Simulation summary

Task: estimate the HSE06 result for a (001) slab of palladium sulfide Pd₅S₂ (C2/c) (5.3 Å thick film) (remark: doubtful: it includes the strain energy of another functional's geometry).
Answer: surface energy per unit area 0.65 J m-2

Q: What does r2SCAN give for a (100) slab of InGa₂Sn intermetallic (P4/nmm) (4.9 Å thick film)?
A: The surface energy per unit area is 0.33 J m-2.

Task: estimate the WC result for a (101̄0) slab of Ca₂YGa₆ intermetallic (P6/mmm) (6.3 Å thick film) (remark: doubtful: it includes the strain energy of another functional's geometry).
Answer: surface energy per unit area 1.03 J m-2

Task: estimate the HSE06 result for a (101̄0) slab of Mg₂Pd₃Sn intermetallic (P3̄m1) (3.9 Å thick film) (remark: doubtful: it includes the strain energy of another functional's geometry).
Answer: surface energy per unit area 1.16 J m-2